ScInSi2O7 (C2), Sn at the In position (Sn_In), 1 in 4 by r²SCAN → lattice parameter a 6.624 angstrom, lattice parameter b 8.573 angstrom, c 4.691 angstrom, mean dopant-site bond length (CN = 6) 2.250 angstrom, relative change in volume per atom 0.501 %
ordered PtGe0.5Si0.5 (100) surface (Pmn21), 7.3 Å film by GGA-PBEsol → surface energy γ 1.54 J m⁻²